First-principles data

Compound & Symmetry & Functional & Direct absorption onset at α = 1 μm⁻¹ [eV] & Calculated energy difference ΔE (absorption onset minus band gap) [eV] & Direct absorption onset at α = 10 μm⁻¹ [eV] & Direct optical absorption coefficient α at λ = 589 nm [per μm] & Ideal solar cell efficiency for a 0.5 μm thick absorber with direct absorption only [%] \\
\hline
Cs$_{3}$NiF$_{7}$ & P4/mbm & r2SCAN+U shifted to the HSE06 gap & 4.56 & 1.79 & 4.70 & 0.00 & 1.4 \\
LiYSc$_{4}$S$_{8}$ & R3m & r2SCAN shifted to the HSE06 gap & 3.30 & 0.49 & 3.51 & 0.00 & 2.7 \\
MgGaCrO$_{4}$ & P4$_{1}$22 & r2SCAN+U shifted to the HSE06 gap & 5.34 & 0.14 & 6.60 & 0.00 & 0.0 \\
Ra$_{3}$Te$_{2}$Se & P-3m1 & r2SCAN+rVV10 shifted to the HSE06 gap & 2.83 & 0.24 & 3.14 & 0.00 & 6.0 \\
C$_{10}$H$_{12}$Br$_{6}$N$_{4}$O & Fdd2 & r2SCAN+rVV10 shifted to the HSE06 gap & 4.52 & 0.01 & 4.65 & 0.00 & 0.0 \\
Ba$_{5}$Nb$_{3}$O$_{3}$F$_{20}$ & P6$_{3}$/m & r2SCAN shifted to the HSE06 gap & 3.11 & 0.15 & 5.10 & 0.00 & 2.0 \\
Fr2SeO3 & P-3m1 & r2SCAN+rVV10 shifted to the HSE06 gap & 5.44 & 0.10 & 5.54 & 0.00 & 0.0 \\
NaAgPb$_{2}$Br$_{6}$ & R3 & r2SCAN shifted to the HSE06 gap + SOC & 2.96 & 0.14 & 3.29 & 0.00 & 4.7 \\
CsPd$_{2}$Cl$_{5}$ & Pnma & r2SCAN+rVV10 shifted to the HSE06 gap & 3.01 & 0.13 & 3.19 & 0.00 & 4.7 \\
SrMn(SeO$_{4}$)$_{2}$ & R-3 & r2SCAN+U shifted to the HSE06 gap & 4.90 & 0.98 & 5.59 & 0.00 & 0.0 \\
Na4CdUO6 & C2/m & r2SCAN shifted to the HSE06 gap & 3.94 & 0.14 & 4.69 & 0.00 & 0.1 \\
Ac2AgSbO6 & C2/m & r2SCAN shifted to the HSE06 gap & 3.95 & 1.21 & 4.98 & 0.00 & 1.0 \\